DFT results

When RuIr (R3̄m) (under +3.6% shear between [0001] and [11̄00]) is calculated with r2SCAN, the D(E) averaged from about 0.2 eV below to about 0.2 eV above EF is 0.886 states/eV per atom, the ⟨vF⟩ is 7.099 10⁵ m/s, the energy relative to the unstrained structure is 12.37 meV per atom and the τ is 7.790 GPa. When MoCo₃ (Pm3̄m) (with the lattice vectors of TaCo₃) is calculated with PBE, the D(E) averaged from about 0.2 eV below to about 0.2 eV above EF is 0.795 states/eV per atom, the ⟨vF⟩ is 2.361 10⁵ m/s, the spin polarization near the Fermi level is -11.45 % and the largest atomic spin magnetic moment is 0.353 μB.